Computed values

compound & space group & case & method & result \\
\hline
Zr3Cr8Al & P1 & - & r²SCAN & principal component of the electric field gradient at the aluminum site -0.91 ×10²¹ V/m²; EFG asymmetry (Al) 0.35; Al quadrupolar coupling constant C$_Q$ (absolute value) 3.21 MHz; highest NQR transition frequency for Al 0.942 MHz \\
Na3LaU2Se6 & C2/m & - & r2SCAN+rVV10 & electron effective mass m$_n$* (density of states) 0.60 m_e; N$_C$ (300 K) 1.2e+19 per cm³; CB1–CB2 separation within the CBM spin channel 0.40 eV; energy distance to the bottom of the conduction band of opposite spin 0.36 eV; hole effective mass 2.5 m_e; hole density-of-states effective mass 7.7 m_e \\
strontium aluminum niobium oxide (SrAlNbO$_5$) & C2/c & - & r²SCAN & volume per atom 13.3 Å³ per atom \\
intermetallic KHgIn$_3$ & I4mm & - & r²SCAN & total DOS at the Fermi energy calculated with SOC 0.42 per eV per atom \\
antiperovskite PdCo$_3$N & - & - & r²SCAN & volume per atom 10.9 Å³ per atom \\
intermetallic BaLa$_5$In$_3$ & P$\bar{6}$2m & - & r²SCAN & 5s orbital population per In atom (occupied states) 1.2; In 5s-band center vs. E$_F$ (occupied states) -5.10 eV; 5p orbital population per In atom (occupied states) 2.4; In 5p-band center vs. E$_F$ (occupied states) -1.12 eV \\
intermetallic Ti$_2$AgAu & P4mm & - & r²SCAN & formation energy -0.26 eV atom⁻¹ \\
Cu2HgSnTe2S2 & C2 & - & r2SCAN+rVV10 & elastic tensor component C$_{46}$ -0.4 GPa \\
europium platinum antimonide (EuPtSb) & Pnma & 151Eu Mössbauer spectrum & r²SCAN & chemical isomer shift of europium with respect to EuF$_3$ -8.5 mm/s \\
bismuth indium telluride (Bi$_2$InTe$_4$) & R$\bar{3}$m & - & r2SCAN+rVV10 & principal component of the electric field gradient at the bismuth site -1.04 ×10²¹ V/m²; EFG asymmetry (Bi) 0.00; Bi quadrupolar coupling constant C$_Q$ (absolute value) 10.6 MHz; highest NQR transition frequency for Bi 1.77 MHz; principal component of the electric field gradient at the indium site 0.21 ×10²¹ V/m²; EFG asymmetry (In) 0.00 \\
thallium hafnium telluride (Tl$_4$HfTe$_4$) & R$\bar{3}$ & - & r2SCAN+rVV10 & volume per atom 32.6 Å³ per atom \\
intermetallic HfMn$_{12}$ & C2 & - & r²SCAN & Drude plasma energy ħΩ_p 1.16 eV; Fermi-surface rms average of v$_F$ 1.29 ×10⁵ m/s; ρ$_{0λ}$ product 53.8 ×10⁻¹⁶ Ω m²; ħω_p,min 1.11 eV; largest principal value of ω$_p$ 1.27 eV; ρ$_{0λ}$ along the best axis 41.4 ×10⁻¹⁶ Ω m² \\
KTl2SeF & P21/m & - & r2SCAN + SOC & spin splitting of the valence band 0.00 meV; valence-band spin-splitting strength α$_v$ 0.00 eV Å; spin-orbit-induced spin splitting in the conduction band 0.00 meV; conduction band spin splitting parameter α$_c$ 0.00 eV Å \\
intermetallic Ti$_4$ZnAl$_5$ & P4/m & - & r²SCAN & 3d orbital population per Ti atom (occupied states) 3.0; Ti 3d-band center vs. E$_F$ (occupied states) -1.43 eV; 3d orbital population per Zn atom (occupied states) 9.9; Zn 3d-band center vs. E$_F$ (occupied states) -7.55 eV; 3p orbital population per Al atom (occupied states) 2.5; Al 3p-band center vs. E$_F$ (occupied states) -3.15 eV \\
C13H8Cu2N3O4 & Cc & - & r2SCAN+rVV10 & Bader volume averaged over Cu sites 14.0 Å³; Bader volume averaged over C sites 10.0 Å³; Bader volume averaged over O sites 15.0 Å³; Bader volume averaged over N sites 15.6 Å³; Bader volume averaged over H sites 5.8 Å³ \\
vanadium silicide (VSi) & P2$_1$3 & - & r²SCAN & incompressibility 189 GPa \\
H$_{10}$O$_8$S & P$\bar{4}$2$_1$c & - & r2SCAN+rVV10 & m$_h$ (∥ ab) 26 m_e \\
Ba$_3$(PO$_4$)$_2$ (tribasic barium phosphate) & P2$_1$/c & - & r²SCAN & elastic tensor component C$_{46}$ 3.9 GPa \\
cesium cadmium ruthenium bromide (CsCdRuBr$_6$) & C2 & - & r2SCAN+rVV10 & 4p orbital population per Br atom (occupied states) 5.5; normalized first moment of the occupied Br 4p projected density of states about the VBM -2.68 eV \\
potassium thallium cobalt fluoride (KTl$_2$Co$_2$F$_7$) & C2 & - & r2SCAN+U & highest spin moment in any atom-centred sphere 2.62 μB; min E(other magnetic orders) − min E(altermagnetic orders) -31 meV per magnetic atom \\
intermetallic BaSr$_3$Pb$_2$ & Pmc2$_1$ & - & r2SCAN shifted to the HSE06 gap + SOC & n(0) 4.24; high-frequency dielectric constant 18.0; real part of the complex refractive index at 589 nm 3.10; long-wavelength birefringence 0.296; birefringence at 589 nm 0.161; direct-transition absorption onset at α = 1 × 10⁴ cm⁻¹ 0.45 eV \\
LaNiP & I41md & - & r²SCAN & reflectivity (450 nm) 39 %; reflectivity (550 nm) 45 %; reflectivity (633 nm) 48 %; reflectivity (650 nm) 48 % \\
intermetallic NiRuRh & Imm2 & - & r²SCAN & ε$_2$ at 0.5 eV excluding the intraband (Drude) term 197; ε$_2$ at 0.75 eV excluding the intraband (Drude) term 136; ε$_2$ at 1 eV excluding the intraband (Drude) term 107; ε$_2$ at 1.25 eV excluding the intraband (Drude) term 91; ε$_2$ at 1.5 eV excluding the intraband (Drude) term 72; ε$_2$ at 2 eV excluding the intraband (Drude) term 38 \\
Tl2CrO4 & Pnma & - & r²SCAN & average partial charge on thallium by Bader partitioning 0.85 e; average partial charge on chromium by Bader partitioning 2.15 e; average partial charge on oxygen by Bader partitioning -0.96 e \\
Tm2AlSi2 & Immm & - & r²SCAN & volume-normalized absorption cross section of a small nanosphere in water (400–700 nm) 12 μm²/μm³; volume-normalized absorption cross section of a small nanosphere in water (700–1350 nm) 4.9 μm²/μm³ \\
Sr2NiZn2P3 & P63/mmc & - & r²SCAN & Drude plasma energy ħΩ_p 2.54 eV; Fermi-surface rms average of v$_F$ 4.25 ×10⁵ m/s; ρ$_{0λ}$ product 38.6 ×10⁻¹⁶ Ω m²; ħω_p,min 0.11 eV; largest principal value of ω$_p$ 3.11 eV; ρ$_{0λ}$ along the best axis 25.8 ×10⁻¹⁶ Ω m² \\
Nd3BiO4Cl4 & Pmm2 & - & r²SCAN & formation energy -2.91 eV atom⁻¹ \\
FrCm(SeO$_4$)$_2$ & P$\bar{3}$ & - & r²SCAN & size of the spin moment μ$_S$ per curium atom with spin-orbit interaction included 6.23 μB \\
strontium copper gold antimonide (Sr$_2$Cu$_4$AuSb$_3$) & P$\bar{4}$m2 & - & r²SCAN & density of electronic states at ε$_F$ 0.26 per eV per atom \\
strontium palladium platinum oxide (SrPdPtO$_6$) & P312 & - & HSE & maximum magnitude of the atomic-sphere moment μ(Pt) 0.54 μB; maximum magnitude of the atomic-sphere moment μ(O) 0.18 μB \\
potassium lanthanum magnesium sulfide (KLaMgS$_3$) & Pnma & - & r2SCAN+rVV10 & electron effective mass along [010] 1.6 m_e; effective mass of electrons along the crystallographic a axis 3.4 m_e; electron m* (∥ c) 3.6 m_e \\
tetragonal Sc$_4$NaF$_{12}$ & I4/mmm, tetragonal & - & r²SCAN & μ_0M_s 0.046 T; spin polarization at the Fermi level 99 % \\